wurtzite GaN with Er on 4.17% of the cation sites (stress-free, one quasi-random Ga46Er2N48 cell) was studied in LDA (remark: not checked against measurements), where its lattice constant a equals 3.176 Å and its c equals 5.162 Å. Within r2SCAN molecular dynamics, the recoil ejection of SiF3 from the surface of Si(111), with one H on each top Si atom, then modified (added HF: 2.6 per nm²) (kick along the outward normal to the group SiF3 as a whole, which has 1 Si-Si bond to the surface and whose Si lies 0.65 Å below the highest atom, 1.15 nm² cell at 0 K) (remark: not checked against measurements) is found to have an outward translational energy of desorbed SiF3 (estimated, 5.535 eV recoil) of 0.46 eV and an outward translational energy of desorbed SiF3 (estimated, 6.066 eV recoil) of 1.39 eV. Within LAK on r2SCAN geometries, an O atom (bonded to 2 Ga and 1 Zn; 3.16 Å from the defect) at an O vacancy holding two H (charge 0; as two H on metals; the missing O was bonded to 1 Ga and 2 Zn; nearest metals Zn at 1.5 Å, Zn at 2.7 Å, Zn at 2.8 Å, Zn at 3.5 Å and Ga at 3.5 Å) in amorphous InGaZnO4 (remark: such values missed their lab check; a learned potential made the glass; the structure isn't a minimum in HSE06; includes a lasting rearrangement of the glass) is found to have a NQCC C_Q for ¹⁷O of 4.41 MHz. TiCl4 adsorbed on a full inhibitor layer of aniline (bound by aniline + OH* → C6H6N* + H2O; 2.7 per nm²), less one molecule per cell, on amorphous TiO2 with 4.1 OH per nm² (1.46 nm² cell) was studied in optB88-vdW//r2SCAN+rVV10 (remark: not checked against measurements; one patch of a glass that a learned potential made), where its molecular adsorption energy, E(surface + molecule) − E(surface) − E(molecule) equals -1.97 eV.